Calculations on the Cu_i defect in sapphire (alumina) (charge +2, spin 1/2, about Ci symmetry, nucleus: Al with 6 O at 1.82 to 2.08 Å, 2.84 Å from the atom with the most spin, mean of 2 alike) with DD-PBE0 on HSE06 geometries (remark: the isotropic part lacks core polarization) yield an isotropic ²⁷Al hyperfine coupling a of -1.82 MHz and an axial ²⁷Al hyperfine coupling b (A∥ = a + 2b) of 0.72 MHz.